Computed values

Within PET-OMat-S (machine-learned potential), IrBiS (P213) is found to have an atomic volume of 20.0 A^3/atom. Within LDA, SrNbOsGa (F-43m) is found to have an atomic volume of 17.4 A^3/atom. Within MACE-MPA-0 (machine-learned potential), Sc3Cu2Zn (P4/mmm) (+0.5% strain applied along the [110] axis) (remark: without LO-TO splitting) is found to have a highest Γ-point phonon frequency of 167 1/cm. Within SevenNet-l3i5 (machine-learned potential), Mg3Ru2Ag (P4/mmm) is found to have a Voigt–Reuss–Hill shear modulus of 31.11 GPa, an isotropic Young's modulus in the Voigt–Reuss–Hill (VRH) scheme of 84.27 GPa, an elastic stiffness c11 of 113.8 GPa, an elastic stiffness c12 of 87.84 GPa, an elastic stiffness c13 of 75.54 GPa and an elastic stiffness c33 of 169.4 GPa. LaCO (C2/m) was studied in LDA, where its theoretical band gap equals 2.91 eV. Within HSE06+BSE, Al3PO7 (R3m) is found to have a binding energy of the first direct exciton of 0.652 eV and a n(589 nm) with excitonic effects of 1.711. Within PBE0, NaNCO (Cmcm) is found to have a theoretical band gap of 6.92 eV. Au was studied in PBEsol, where its electron-phonon coupling constant λ equals 0.168 and its 300 K electron mean free path equals 36.11 nm. In experiments on it, the electron–phonon coupling constant is 0.13 (femtosecond pump-probe reflectivity). InBAl3Sb5 (Imm2) was studied in TM (remark: doubtful: it includes the strain energy of another functional's geometry), where its heat of formation equals 0.17 eV/atom. Ag2MnInO4 (C2/m) was studied in N12, where its average DOS within approximately ±0.4 eV of the Fermi level equals 0.157 states/eV per atom and its highest spin magnetic moment among all atomic sites equals 3.371 μB. Cs2MoOBr5 (I4mm) was studied in CHGNet 0.3.0 (machine-learned potential) (remark: without LO-TO splitting), where its highest Γ-point phonon frequency equals 802 1/cm. rhombohedral KNbO3 (R3m) (+1.5% uniaxial strain along [1-100], other dimensions held) was studied in mBJ, where its theoretical band gap equals 3.11 eV. BeZn3Te4 (P-4m2) (+2.4% equibiaxial strain in (100)) was studied in SevenNet-l3i5 (machine-learned potential), where its elastic strain energy equals 8.777 meV atom⁻¹ and its average in-plane stress (tensile positive) equals 2.054 GPa. CaCuAg (Imma) was studied in HSE06, where its average DOS within approximately ±0.2 eV of the Fermi level equals 0.440 states/eV per atom. Nb2CuSn (P4/mmm) was studied in r2SCAN, where its heat of formation equals -0.09 eV/atom. Within PBEsol, ordered W2.5Mo0.5Si (P-4m2) (cell parameters taken from V5MoSi2) is found to have an average DOS within approximately ±0.2 eV of the Fermi level of 0.369 states/eV per atom. Within r2SCAN, FeCo2Ga4 (I4/mmm) (remark: doubtful) is found to have an average DOS within approximately ±0.4 eV of the Fermi level of 0.353 states/eV per atom, a spin polarisation in the vicinity of the Fermi level of -40.23 %, a maximum zone-centre vibrational frequency of the computational cell of 311.0 1/cm and a highest spin magnetic moment among all atomic sites of 1.990 μB. Within r2SCAN+SOC, Nb3W2Mo (P2/m) (+0.75% strain applied along the [001] axis) is found to have an average DOS within approximately ±0.2 eV of the Fermi level of 0.624 states/eV per atom. Ti2Al (P-62m) was studied in r2SCAN, where its atomic volume equals 16.7 A^3/atom. Li2SrSiO4 (I-42m) was studied in r2SCAN, where its mean κ_lat (T = 300 K) equals 5.566 W/mK, its phonon thermal conductivity κph in the plane normal to c at 300 K equals 6.076 W/mK, its c-axis lattice thermal conductivity at 300 K equals 4.547 W/mK and its mean κ_lat of the monoisotopic crystal at T = 300 K equals 5.626 W/mK. Within r2SCAN, Ti2InO (P6_3/mmc) is found to have a calculated density of 6.610 g/cm³, an average nearest-neighbor distance of 2.335 Å, a length of lattice vector a of 3.024 Å, a cell length c of 14.37 Å and a mean distance between the oxygen site and the 6 closest atoms of 2.133 Å. Li2ThBr6 (P-31m) was studied in HSE06+D3(BJ), where its electron effective mass equals 1.37 mₑ. FeAuNi (I4mm) was studied in r2SCAN, where its length of lattice vector a equals 2.719 Å, its cell length c equals 10.96 Å, its calculated density equals 12.77 g/cm³ and its average nearest-neighbor distance equals 2.551 Å. Within HSE06, Ta3TiW4 (P4/mmm) is found to have a heat of formation of -0.01 eV/atom.